- MgMn₅O₇F [No. 160]: r2SCAN+U and HSE06 static dielectric constant 10.7
- wurtzite ZnO [No. 186]: r2SCAN meta-GGA static dielectric constant 9.1 [experiment: static permittivity = 8.8 (298 K)]
- In₃AsP₂ [No. 9]: r2SCAN and r2SCAN+rVV10 static dielectric constant 13.4
- AlC₄N₂H₄Br₃ [No. 15]: r2SCAN and r2SCAN+rVV10 static dielectric constant 4.3
- Y₆MgSi₂S₁₄ [No. 143]: r2SCAN meta-GGA static dielectric constant 15.8
- YAsTe [Pnma]: r2SCAN and r2SCAN+rVV10 static dielectric constant 24.4
- Li4TaN3 [Ibca]: r2SCAN meta-GGA static dielectric constant 10.0
- CaCu(SeO₃)₂ [No. 15]: r2SCAN and HSE06 static dielectric constant 7.4
- SrB₂Se₆ [No. 36]: r2SCAN and r2SCAN+rVV10 static dielectric constant 8.8
- CsCN₇ [No. 19]: r2SCAN meta-GGA static dielectric constant 4.8
- BeSiSb₂ [No. 122]: r2SCAN and r2SCAN+rVV10 static dielectric constant 12.4
- Ca₄PdO₆ [No. 167]: r2SCAN meta-GGA static dielectric constant 15.9
- CaMg₂CrN₄ [No. 31]: r2SCAN meta-GGA static dielectric constant 11.6
- MgMn(CO3)2 [R-3]: r2SCAN+U and HSE06 static dielectric constant 7.6
- BaAl₂Te₄ [No. 97]: r2SCAN and r2SCAN+rVV10 static dielectric constant 9.8
- Cu₂SiS₃ [No. 36]: r2SCAN meta-GGA static dielectric constant 9.6
- Sr₃Al₂MoO₉ [No. 164]: r2SCAN meta-GGA static dielectric constant 25.4
- vacancy-ordered double perovskite Cs₂TeBr₆ [No. 225]: r2SCAN and r2SCAN+rVV10 static dielectric constant 7.2
- Y₃SbO₇ [No. 63]: r2SCAN meta-GGA static dielectric constant 24.5
- BaZnBe₂(BO₃)₂F₂ [No. 147]: r2SCAN meta-GGA static dielectric constant 8.9
- Zn₄CoO₅ [No. 156]: r2SCAN+U and PBEsol+U static dielectric constant 9.8
- Mg(NO₃)₂ [No. 205]: r2SCAN meta-GGA static dielectric constant 4.6
- La₂CuTiO₆ [No. 14]: r2SCAN and HSE06 static dielectric constant 35.4
- Cs2PbCl6 [Fm-3m]: r2SCAN and r2SCAN+rVV10 static dielectric constant 5.5
- distorted-rutile NbO₂ [No. 88]: r2SCAN meta-GGA static dielectric constant 30.9 [experiment: static permittivity = 17.5 (low-temperature tetragonal, along c, 298 K, IR reflectance oscillator fit)]
- LaMgB3O7 [Cmme]: r2SCAN meta-GGA static dielectric constant 12.7
- B₃AsO₆ [No. 5]: r2SCAN meta-GGA static dielectric constant 14.4
- CdZn3Te4 [P-43m]: r2SCAN and r2SCAN+rVV10 static dielectric constant 10.5
- SrBi₂Ta₂O₉ [No. 36]: r2SCAN and r2SCAN+rVV10 static dielectric constant 34.3 [experiment: static permittivity = 180 (Aurivillius, 298 K, approximate value)]
- Mg₃Ta₆O₁₁ [No. 164]: r2SCAN meta-GGA static dielectric constant 11.9
- BaTiV2O8 [C2/m]: r2SCAN meta-GGA static dielectric constant 20.3
- In₂TeSe₄ [No. 87]: r2SCAN and r2SCAN+rVV10 static dielectric constant 18.5